Calculated properties

Task: estimate the r2SCAN result for a Ga atom (bonded to 4 O; 3.42 Å from the defect) at an O vacancy holding two H (charge 0; as two H on metals; the missing O was bonded to 2 In and 1 Ga; nearest metals Ga at 1.9 Å, Ga at 2.7 Å, In at 2.9 Å, Ga at 3.2 Å and In at 3.3 Å) in amorphous In-Ga oxide (In:Ga = 1:2) (remark: such values missed their lab check; a learned potential made the glass).
Answer: quadrupole coupling C_Q of ⁷¹Ga -12.3 MHz and field-gradient asymmetry η 0.37

Q: What does DD-PBE0 on HSE06 geometries give for B on Al's site next to Ca on Al's site in wurtzite AlN (P63mc) (charge +1, spin 1, about C1 symmetry, nucleus: Al with 4 N at 1.87 to 1.90 Å, 4.31 Å from the atom with the most spin)?
A: The quadrupole coupling eQVzz/h of ²⁷Al is 6.66 MHz and the net spin on the atom (in its Voronoi cell) is -0.005 electrons.

Task: estimate the r²SCAN+rVV10 result for a Co atom (in C3CoO3; bonded to 3 C, and to 2 Si and Ti of the surface) of reacted Co(CO)3(NO) (split into C3CoO3 (on Si and Ti), N (on Si and Ti) and O (on Si and Ti)) on clean C54-TiSi<sub>2</sub>(001) (0.64 nm⁻² coverage) (remark: the thin slab distorts; the surface is metastable, as it has a lower form; other products may be lower).
Answer: shortest bond length Co-C 1.73 Å, longest bond length Co-C 1.90 Å, shortest bond length Co-Si (to the surface) 2.22 Å, longest bond length Co-Si (to the surface) 2.30 Å, bond length Co-Ti (to the surface) 2.77 Å and height above the adsorbate-free surface's top heavy atom 1.7 Å

Task: estimate the r²SCAN+rVV10 result for one Ar atom on free-standing monolayer 1H-MoS2 with a vacancy of one Mo and three of its S neighbours (cut from the upper face) (at the transition state for passing through) (remark: the defect has reconstructed, with an atom moved to another site).
Answer: height above the sheet's mid-plane -0.24 Å, lateral distance from the defect's centre 0.44 Å, Bader charge of Ar -0.06 e, shortest distance from the guest Ar to the sheet's S 2.88 Å, shortest distance from the guest Ar to the sheet's Mo 2.97 Å and widening of the opening (mean in-plane move of the nearest S atoms away from the guest) 0.63 Å

Task: estimate the r2SCAN result for an O atom (bonded to 2 In and 1 Ga; 3.04 Å from the defect) at an O vacancy holding two H (charge +2; as one H on metal and a hydroxyl; the missing O was bonded to 1 In and 2 Ga; nearest metals Ga at 1.9 Å, In at 1.9 Å, Ga at 3.1 Å, Ga at 3.2 Å and Ga at 3.6 Å) in amorphous oxide with a metal composition of In:Ga:Zn = 2:3:1 (remark: not checked against measurements; a learned potential made the glass; includes a lasting rearrangement of the glass; without the cell's charged background, about 0.2 eV higher per unit of positive charge; with the core hole its sign may differ).
Answer: initial-state O 1s binding-energy shift (relative to its element's mean in the defect-free film) 0.18 eV and initial-state O 1s binding-energy shift (relative to the same atom without the defect) 0.11 eV

Task: estimate the RPBE//r²SCAN+rVV10 result for (001)-oriented anatase-phase TiO<sub>2</sub> with HF adsorbed on its previously bare surface at an areal density of 1.6 nm⁻² (1.28 nm² supercell) (remark: a rebuilt layer, which a real surface needn't reach; the starting surface has a lower form).
Answer: shift of the vacuum level from the unmodified surface (against the potential deep in the slab) 0.79 eV

Q: What does r²SCAN-D4/SMD//B3LYP-D4 give for the aqueous reaction C6H5F3Si (SMILES F[Si](F)(F)c1ccccc1) + H2O → SiF3(OH) + C6H6 (SMILES c1ccccc1) (undissociated solutes at 1 mol L⁻¹ in pure water, no explicit solvent molecules) (remark: checked against only a few measurements)?
A: The Gibbs energy of reaction at 25 °C is -103.0 kJ/mol.

Task: estimate the DD-PBE0 on HSE06 geometries result for Ta on Hf's site next to interstitial H in HfZrO4 (Pc) (polar orthorhombic phase, Hf and Zr in alternate (001) planes, charge -1, spin 1/2, about C1 symmetry, nucleus: Zr with 7 O at 2.03 to 2.27 Å, 3.42 Å from the atom with the most spin) (remark: hardly checked against measurements for such a metal; the isotropic part lacks core polarization).
Answer: axial ⁹¹Zr hyperfine coupling b (A∥ = a + 2b) 0.66 MHz

Q: What does HSE06 at r²SCAN's lattice give for an Al<sub>C</sub>-B<sub>C</sub> pair in cubic diamond (carbon) (charge +1, nearly C3v symmetry, local vibrational mode: the highest of 2)?
A: The harmonic wavenumber is 1390 cm-1.

Q: What does RPBE//r²SCAN+rVV10 give for the etch step (*Ge)SiH3 + HCl(g) → *GeH + SiH3Cl(g) (HCl breaking the last Si-Ge back bond) on H-Ge(111) surface with each top Ge atom singly terminated (cell area 1.25 nm²) (remark: r2SCAN+rVV10 missed its lab check on barriers)?
A: The activation barrier (from the adsorbed state) is 1.52 eV, the transition-state energy (relative to the separated reactants) is 1.57 eV, the reverse barrier (from the adsorbed products) is 2.02 eV and the overall barrier (largest rise from any state to a later one, desorption included) is 1.57 eV.

Task: estimate the PBEsol ΔSCF on HSE06 geometries result for an O atom (bonded to 2 Al at 1.77 to 1.79 Å and 1 In at 2.01 Å; bonded to the added In; 0.7 Å into the amorphous Al2O3 from the interface) at In on Al's site (charge 0; 1.4 Å into the amorphous Al2O3 from the interface) in a stack of a-Al<sub>2</sub>O<sub>3</sub>/a-InGaZnO<sub>4</sub> stack (remark: atoms' shifts narrowly missed their lab check; one small model of the interface; includes a wider rearrangement of the stack; atoms move off their sites).
Answer: core-level O 1s binding-energy shift (relative to the mean line inside the amorphous Al2O3 without the defect) 0.03 eV, initial-state part of the O 1s shift (relative to the mean line inside the amorphous Al2O3 without the defect) 0.43 eV and final-state (screening) part of the O 1s shift (relative to the mean line inside the amorphous Al2O3 without the defect) -0.40 eV

Task: estimate the LAK with a full core hole on r²SCAN geometries result for an O atom (neighbours Zn at 1.88 Å (which has 4 O), Zn at 1.97 Å (4 O), In at 2.09 Å (5 O)) in amorphous oxide with a metal composition of In:Ga:Zn = 3:1:1 (pristine structure from quench run 6, 1 eV line broadening, absolute energy scale set by the measured peak of ZnO) (remark: not checked against measurements; a learned potential made the glass).
Answer: peak cross-section of the O K-edge absorption (1st of 3 peaks) 0.65 Mb, peak cross-section of the O K-edge absorption (2nd of 3 peaks) 0.86 Mb and peak cross-section of the O K-edge absorption (3rd of 3 peaks) 0.61 Mb

Task: estimate the r2SCAN result for an In atom (bonded to 4 O; to 6 O without the defect; 2.39 Å from the defect) at interstitial H (charge -1; as a hydroxyl; nearest metals Ga at 2.3 Å, In at 2.4 Å, In at 2.5 Å, In at 2.7 Å and In at 2.8 Å) in amorphous In-Ga oxide (In:Ga = 2:1) (remark: not checked against measurements; a learned potential made the glass; it may ionize in a larger cell; metals trap two of the electrons, and in HSE06 such forms are almost never as stable as charge +1; without the cell's charged background, about 0.2 eV higher per unit of positive charge; with the core hole its sign may differ).
Answer: initial-state In 1s binding-energy shift (relative to its element's mean in the defect-free film) 0.35 eV and initial-state In 1s binding-energy shift (relative to the same atom without the defect) -0.27 eV

Task: estimate the ωB97M-V//ωB97X-D3(BJ) result for the gas-phase dissociative electron attachment e⁻ + Hf(NMe2)3(SMe) → Hf(NMe2)3⁻ + SMe (remark: not checked against measurements).
Answer: thermochemical threshold energy at 0 K 4.03 eV

Task: estimate the r2SCAN result for a Ga atom (bonded to 4 O; 1.79 Å from the defect) at an O vacancy (charge +2; the missing O was bonded to 2 Ga and 1 Zn; nearest metals Ga at 1.8 Å, Zn at 2.5 Å, Ga at 2.6 Å, Ga at 2.7 Å and Ga at 3.4 Å) in a-GaZnO (Ga:Zn = 1:1) (remark: such values missed their lab check; a learned potential made the glass; includes a lasting rearrangement of the glass).
Answer: quadrupole coupling C_Q of ⁷¹Ga 24.0 MHz and field-gradient asymmetry η 0.43

Task: estimate the binary-encounter-Bethe (BEB) theory on G0W0 levels//ωB97X-D3(BJ) result for gaseous GeCpMe3 (name: (cyclopentadienyl)trimethylgermane) (remark: not checked against measurements).
Answer: electron energy at the peak of the ionization cross section 68 eV

Q: What does ωB97M-V/C-PCM//B3LYP-D4 give for the aqueous cleavage of the Si-Si bond of SiH(OSiH3)(SiH3)-SiH3 (a cluster model of silicon's native oxide) by water (helped by NH3) (plus 3 explicit H2O, etchant conc. 1 M, proceeding associatively) (remark: this method missed its lab check)?
A: The Gibbs energy of the reactant complex relative to the separated reactants (25 °C) is 41.3 kJ/mol, the Gibbs energy of the first transition state relative to the separated reactants (Si-O forms and H transfer, 25 °C) is 46.9 kJ/mol, the Gibbs energy of the first intermediate relative to the separated reactants (adduct, 25 °C) is 46.2 kJ/mol, the Gibbs energy of the second transition state relative to the separated reactants (Si-Si breaks, 25 °C) is 60.8 kJ/mol, the Gibbs energy of the second intermediate relative to the separated reactants (with the bond broken and a new group on the center, 25 °C) is 45.6 kJ/mol and the Gibbs energy of the third transition state relative to the separated reactants (H transfer, 25 °C) is 49.1 kJ/mol.

Q: What does HSE06-D3(BJ)//r²SCAN+rVV10 with a ωB97M-V cluster correction give for the reaction O-SiH(NMe2)2* + H2O → O-Si(NMe2)2(OH)* + H2 (co-reactant's ligand exchange; following O-H* + SiH(NMe2)3 → O-SiH(NMe2)2* + HNMe2; the grafted Si is bonded to one O of the surface) on α-cristobalite SiO2(101) with 4.9 single silanols per nm² (1.63 nm² cell) (remark: r2SCAN+rVV10 missed its lab check on barriers; a higher saddle may lie on the way)?
A: The activation barrier (from the adsorbed state) is 1.95 eV, the transition-state energy (relative to the separated reactants) is 1.26 eV and the reverse barrier (from the adsorbed products) is 1.94 eV.

Q: What does r²SCAN-D4/SMD//B3LYP-D4 give for the aqueous cleavage of the Si-O bond of SiF-O at a corner of the prism Si6O9, on the edge between its two triangles, whose other corners bear H (a cluster model of SiO2) by F⁻ (3 further explicit waters, etchant at 1 mol/L, associative path) (remark: this method missed its lab check; the change with temperature is unreliable)?
A: The log10 of the Eyring rate per bond in s⁻¹ (80 °C, 1 mol/L of etchant) is 5.6.

Q: What does rev-vdW-DF2 give for the reaction MoH2Cp2* → MoH2(cyclo[CCHCHCHCH])(Cp)* + H* on Si-terminated tetragonal MoSi2(112) precovered with 19.4 Mo per nm² (supercell area of 1.65 nm²) (remark: this method missed its lab check on clean surfaces' barriers)?
A: The energy of the transition state relative to the gas-phase reactant is -4.02 eV.

Task: estimate the rev-vdW-DF2 result for SiH3Cl adsorbed on Co/Si-terminated CoSi(100) precovered with 8.5 Cl per nm² (1.17 nm² cell) (remark: this method missed its lab check on clean surfaces; the surface itself rearranges; an adsorbed state may be short-lived).
Answer: adsorption energy (negative if bound) -0.28 eV

Task: estimate the r²SCAN on HSE06 geometries result for the point defect Pd<sub>Ge</sub> in rutile germanium dioxide (P4<sub>2</sub>/mnm) (charge -1, spin 1/2, about C2h symmetry, nucleus: Ge with 6 O at 1.86 to 1.92 Å, 3.43 Å from the atom with the most spin, mean of 2 alike) (remark: rough, as it's sensitive to the k-mesh; the isotropic part lacks core polarization).
Answer: isotropic ⁷³Ge hyperfine coupling a -3.63 MHz and axial ⁷³Ge hyperfine coupling b (A∥ = a + 2b) -0.11 MHz

Q: What does transition-state theory with Eckart tunneling on ωB97M-V//ωB97X-D3(BJ) give for the gas-phase protolysis GeCl2(OCH3)2 + CH3OH → GeCl(OCH3)3 + HCl (remark: this method missed its lab check on rates)?
A: The log10 of the rate constant in cm³ molecule⁻¹ s⁻¹ (100 °C, high-pressure limit) is -22.6, the log10 of the rate constant in cm³ molecule⁻¹ s⁻¹ (200 °C, high-pressure limit) is -20.9, the log10 of the rate constant in cm³ molecule⁻¹ s⁻¹ (300 °C, high-pressure limit) is -19.8 and the log10 of the rate constant in cm³ molecule⁻¹ s⁻¹ (400 °C, high-pressure limit) is -19.0.

Q: What does PBEsol + non-self-consistent spin-orbit coupling on rescaled r²SCAN geometries give for a free-standing 0.65 nm thick (0001) film of Os (P63/mmc) (3 atomic layers, with 7.7 N atoms/nm² adsorbed in an ordered layer on the top face, 300 K, current along [1-100]) (remark: not checked against measurements)?
A: The ballistic conductance per width (Fermi level shifted by -0.2 eV) is 8.97 G₀/nm, the ballistic conductance per width (Fermi level shifted by -0.1 eV) is 9.63 G₀/nm, the ballistic conductance per width (Fermi level shifted by +0.1 eV) is 9.98 G₀/nm and the ballistic conductance per width (Fermi level shifted by +0.2 eV) is 9.56 G₀/nm.

Task: estimate the r²SCAN on HSE06 geometries result for an Al<sub>Sn</sub>-F<sub>O</sub> pair in rutile tin dioxide (P4<sub>2</sub>/mnm) (charge +1, spin 1/2, about Cs symmetry, nucleus: O with 1 Al at 1.93 Å and 2 Sn at 2.09 to 2.11 Å, 2.66 Å from the atom with the most spin, mean of 2 alike).
Answer: quadrupole coupling eQVzz/h of ¹⁷O 4.97 MHz and net spin on the atom (in its Voronoi cell) 0.082 electrons

Q: What does r²SCAN + one-dimensional multiphonon theory with HSE06 coupling give for the point defect In<sub>P</sub> in ZB indium phosphide (total magnetization (μB): 3 for q = +1, 2 for q = 0) (remark: such values missed their lab check badly, and real capture can be far faster)?
A: The direct multiphonon capture cross-section at 300 K (hole capture at charge 0) is 2.5e-15 cm².

Q: What does r²SCAN+rVV10 give for polar orthorhombic HfO<sub>2</sub> (space group Pca2_1) with 3.12% of the cations replaced by La and 3.12% by V (stress-free, single Hf<sub>30</sub>LaVO<sub>64</sub> special quasirandom structure, collective polarization reversal through the Pbcm intermediate with oxygen crossing the cation planes)?
A: The mean travel of the anions relative to the cations is 0.733 Å and the effective charge of an anion over its travel is -2.05 e.

Task: estimate the PBEsol result for the tetragonal polymorph of Hf<sub>0.5</sub>Zr<sub>0.5</sub>O<sub>2</sub> (P42/nmc) with 6.25% of its cation sites taken by Ba and 6.25% by W (fully relaxed, single Hf<sub>14</sub>Zr<sub>14</sub>Ba<sub>2</sub>W<sub>2</sub>O<sub>64</sub> SQS) (remark: the same calculation in r2SCAN+rVV10 missed its lab check; the tetragonal cell is distorted, and is tetragonal only on average).
Answer: energy relative to the polar Pca21 phase -15.9 meV per formula unit

Q: What does r²SCAN+rVV10 give for the band of the symmetric As-H stretch of AsH2 bonded to Si (one mode per cell) at the reacting site after the step AsH3(g) → AsH2* + H* (at an adatom and the nearest rest atom (bare Si and bare Si)) on clean Si(111)-2×2 with adatoms (1.5 nm² cell) (remark: the product may have lower forms)?
A: The harmonic wavenumber is 2162 cm-1, the anharmonic wavenumber (Morse estimate) is 2085 cm-1 and the harmonic wavenumber with D in place of H is 1539 cm-1.

Task: estimate the r²SCAN+rVV10//rev-vdW-DF2 result for the CHOH adsorbate on Rh(211) with an existing adlayer of 1.7 C5H4Me per nm² (supercell area of 1.78 nm²) (remark: the same calculation in rev-vdW-DF2 missed its lab check on clean surfaces; the layer has a lower arrangement that the search missed; the slab's lower magnetic state isn't used).
Answer: formation energy (against CH4(g), H2O(g) and H2(g)) 0.71 eV

Q: What does PBEsol give for V<sub>As</sub>-mediated Se<sub>As</sub> diffusion in zinc-blende gallium arsenide (F-43m) (path: the lowest for long-range travel, charge -2) (remark: a rival form or path lies close; the same calculation in r2SCAN missed its lab check)?
A: The lowest principal value of the saddle's elastic dipole less the ground state's orientation average (positive if it expands the crystal) is -18.8 eV, the middle principal value of the saddle's elastic dipole less the ground state's orientation average (positive if it expands the crystal) is 0.7 eV and the highest principal value of the saddle's elastic dipole less the ground state's orientation average (positive if it expands the crystal) is 5.5 eV.

Task: estimate the HSE06 ΔSCF on r²SCAN+rVV10 geometries result for a Cl atom (in AlCl2; bonded to Al) of the adsorbed product of the step O-H* + AlCl3 → O-AlCl2* + HCl on hydroxylated bixbyite In<sub>2</sub>O<sub>3</sub>(111) surface with 3.4 bridging OH groups per nm² (0.56 nm⁻² coverage) (remark: not checked against measurements; the product may have lower forms).
Answer: core-level Cl 2p3/2 binding-energy shift (relative to Cl bonded to Al in gaseous AlCl3) -3.22 eV